Simulation summary

Task: estimate the r2SCAN+rVV10 result for Nd2Sb (I4/mmm).
Answer: plasma energy ħω_p 2.97 eV, square root of the mean-square Fermi velocity 3.47 ×10⁵ m/s, ρ0 × λ 22.1 ×10⁻¹⁶ Ω m², lowest Drude plasma frequency 2.03 eV, maximum plasma frequency 3.34 eV and ρ0λ along the best axis 18.4 ×10⁻¹⁶ Ω m²